When Ba2CoSe2O6Cl2 [Pnnm, No. 58] (evaluated at temperature T = 300 K) is calculated with r²SCAN+U, the phonon frequency below which 50% of the heat is carried is 44 cm-1 and the phonon frequency below which 90% of the heat is carried is 198 cm-1.